Simulation summary

| Crystal | Case | Theory | Remark | Result |
|---|---|---|---|---|
| low-cristobalite SiO2 (101) facet terminated by single silanols at 4.9/nm² | C atom (bonded to 2 H, O and C; one of 5 alike) of intact adsorbed Nb(OEt)5, θ = 0.61 nm⁻² | r2SCAN ΔSCF on r2SCAN+rVV10 geometries | not checked against measurements | core-level C 1s binding-energy shift (relative to C bonded to 2 H, O and C in gaseous Nb(OEt)5) -0.17 eV; initial-state part of the C 1s shift (relative to C bonded to 2 H, O and C in gaseous Nb(OEt)5) 0.42 eV; final-state (screening) part of the C 1s shift (relative to C bonded to 2 H, O and C in gaseous Nb(OEt)5) -0.59 eV |
| pristine ruthenium (0001) substrate | C atom (in C2H6N; bonded to 3 H and N; one of 2 alike) of the adsorbed product of the step SiMe3* → SiMe2* + Me* (earlier: SiMe3(NMe2) dissociates at its bond to NMe2), θ = 0.99 nm⁻² | r2SCAN ΔSCF on r2SCAN+rVV10 geometries | not checked against measurements; the product may have lower forms | C 1s BE shift from C attached to 3 H and one N in TMSDMA vapor, after addition of the adsorbate-free substrate's work function -0.86 eV; initial-state C 1s CLS (ref.: C bonded to 3 H and N in gas-phase DMATMS, work function Φ of the adsorbate-free surface added) 1.83 eV; final-state contribution to the C 1s core-level shift relative to C bonded to 3 H and N in gas-phase SiMe3(NMe2) (work function of the adsorbate-free surface added) -2.69 eV |
| (0001) surface of β-Si3N4 with NH2 and NH coverages of 6.0 and 6.0 nm⁻² | C atom (bonded to 3 H and C; one of 2 alike) of intact adsorbed ZnEt2, θ = 0.67 nm⁻² | PBEsol ΔSCF on r2SCAN+rVV10 geometries | not checked against measurements | core-level C 1s binding-energy shift (relative to C bonded to 3 H and C in gaseous ZnEt2) -1.80 eV |
| Mo(110), with half a layer of O in threefold hollows (2×1) | C atom (in C5H7O2; bonded to O and 2 C; one of 2 alike) of reacted acetylacetone (enol) (split into C5H7O2 (on Mo) and H (on Mo)), coverage 0.89 per nm² | PBEsol ΔSCF on r2SCAN+rVV10 geometries | not checked against measurements; other products may be lower | core-level C 1s binding-energy shift (relative to C bonded to O and 2 C in gaseous Hacac, 1.25, 1.43 and 1.50 Å from its heavy neighbours, after adding the adsorbate-free surface's work function) -2.22 eV |